First-principles data

| Formula | Space group | System | Functional | Remark | Result |
|---|---|---|---|---|---|
| low-density a-InGaZnO4 (ρ = 5.53 g/cm³) | - | In atom (neighbours O at 2.07, 2.10, 2.13, 2.21 and 2.23 Å; nearest metal Ga at 3.09 Å), melt-quench model no. 4, without defects | LAK ΔSCF on r²SCAN geometries | not checked against measurements; a learned potential made the glass | core-level In 3d binding-energy shift (relative to its element's mean in the defect-free film) -0.07 eV |
| clean TiN(100) vs. a-SiO2 with 4.1 OH/nm² | - | initial uptake of bis(cyclopentadienyl)ruthenium after the inhibitor aniline (100 Pa; a layer with a one-molecule gap in each cell wherever it stays), P_prec = 10 Pa | transition-state theory on optB88-vdW//r²SCAN+rVV10 (no better than guessing on published processes) | r2SCAN+rVV10 missed its lab check on sticking probabilities; first steps on ideal surfaces, not a film's selectivity; one patch of a glass that a learned potential made; the limits are for a further step that takes 1 s or no time; the slab has a lower form; this approach missed its lab check on selectivity; uptake on TiN(100) is rough | lower limit of log10 of the uptake rate on TiN(100) over that on SiO2 (250 °C) 10.5; upper limit of log10 of the uptake rate on TiN(100) over that on SiO2 (250 °C) 11.6 |
| reaction H2O + Ga(OH)2(NHGa(OH)2(H2O))(H2O) → Ga(OH)2(NH2)(H2O) + Ga(OH)3(H2O) in water | - | undissociated solutes at 1 mol L⁻¹ in pure water, no explicit solvent molecules | PBE0-D3(BJ)/SMD//B3LYP-D4 | checked against only a few measurements | Gibbs energy of reaction at 25 °C -6.6 kJ/mol |
| gaseous HfCp(NMe2) | - | name: (cyclopentadienyl)(dimethylamido)hafnium | ωB97M-V//ωB97X-D3(BJ) | spin-contaminated | Hf 6s share of the orbital emptied by vertical ionization 49 %; Hf 5d share of the orbital emptied by vertical ionization 44 %; root-mean-square radius of the orbital emptied by vertical ionization 1.9 Å |
| Ir(111)-(2×2) with 0.25 ML of O in fcc sites | - | C atom (in C6H15O3Si; bonded to 2 H, O and C; C-O 1.45 Å, C-C 1.51 Å) of reacted Si(OEt)4 (split into C6H15O3Si (on Ir and O) and C2H5O (on Ir)), surface coverage 0.98 nm⁻² | r²SCAN on r²SCAN+rVV10 geometries | other products may be lower | Bader charge of C (ground state) 0.46 e; Bader charge of C (with the core hole, counting its charge) -0.59 e; adsorbate's gain of Bader electrons with the core hole (which overstates the charge transfer) 0.47 |
| tetragonal BaCu2As2 | I4/mmm, tetragonal | after r2SCAN structural relaxation | DFT (PBEsol) | - | mean Fermi velocity 5.67 ×10⁵ m/s |
| B3-type GaN with Sc at 33.3% cation-site occupancy | - | zero external stress, random alloy modelled by one Ga32Sc16N48 SQS | HSE06 on r²SCAN+rVV10 geometries | not checked against measurements | highest filled level relative to the wurtzite phase's (aligned at the anions) -0.18 eV; lowest empty level relative to the wurtzite phase's (aligned at the anions) 0.00 eV |
| cubic TiN | Fm-3m, cubic | substitutional cobalt impurity at the nitrogen site | r2SCAN meta-GGA | not checked against measurements | solution energy (against bulk Co and N2) 6.15 eV |
| wurtzite ZnO doped with 25% Sr on the cation sites | - | zero external stress, random alloy modelled by one Zn36Sr12O48 SQS | DFT-LDA | not checked against measurements | lattice constant a 3.354 Å; lattice constant c 5.294 Å |
| TaCl5 on hydroxylated monoclinic HfO2(-111) with 2.3 terminal and 2.3 bridging OH per nm² | - | molecularly adsorbed at 0.76 per nm² | r²SCAN+rVV10 | a bond of the surface opens | deformation energy of the surface 2.32 eV; deformation energy of the adsorbate 1.68 eV; interaction energy of the deformed adsorbate and surface -6.99 eV; nonlocal dispersion term of the adsorption energy -0.66 eV; zero-point energy change on adsorption 0.02 eV; highest harmonic wavenumber of the adsorbate 393 cm-1 |
| clean Si0.5Ge0.5(001)-2×1 | - | band of the Si-H stretch of SiH bonded to two Ge and Si (one mode per cell) at the reacting site after the step GeH4(g) → GeH3* + H* (at the two atoms of one dimer (bare Si and bare Si)), 2.5 nm² cell | rev-vdW-DF2 | not checked against measurements; the product may have lower forms | infrared intensity (per cell, field normal to the surface) 15 km/mol |
| polar orthorhombic (Pca21) HfO2 with Ca on 3.12% of the cation sites and compensating vacancies on 1.56% of the O sites | - | (001) film at +3% biaxial strain, one quasi-random Hf31CaO63 cell, single domain, axis 1 the long one and 3 along the polarization as counted from fluorite | DFT-LDA | not checked against measurements | piezoelectric constant d33,f of a clamped film (along its normal) -6.92 pm/V |
| gaseous RhI⁻ | - | anion of: rhodium monoiodide | ωB97M-V//ωB97X-D3(BJ) | - | ground-state spin multiplicity 2 |
| dissociation of an isolated WOF4 molecule into WF4 and O⁻ upon capture of a free electron | - | - | B2GP-PLYP-D3(BJ)//ωB97X-D3(BJ) | not checked against measurements | thermochemical threshold energy at 0 K 5.96 eV |
| bare C54-phase TiSi2(001) | - | reaction [C4H9O3P]H* + Hf(NMe2)4 → [C4H9O3P]Hf(NMe2)3* + HNMe2 (Hf(NMe2)4 = tetrakis(dimethylamido)hafnium) at a full inhibitor layer of butylphosphonic acid (bound by BuPO3H2 → PC4H10O3* + H*; 3.8 per nm²), less one molecule per cell,, 1.57 nm² supercell | optB88-vdW//r²SCAN+rVV10 | not checked against measurements; a chelated product may be lower; the slab has a lower form | reaction energy (from the separated reactants to the adsorbed products) -2.26 eV; reaction energy (from the separated reactants to the separated products) -2.14 eV |
| wurtzite Al0.67Sc0.33N doped with 12.5% Lu on the cation sites | - | single-domain, fully relaxed Al26Sc16Lu6N48 supercell, one special quasi-random structure | DFT (PBEsol) | not checked against measurements | elastic constant C11 266 GPa; elastic constant C12 153 GPa; elastic constant C13 133 GPa; elastic constant C33 150 GPa; elastic constant C44 100 GPa |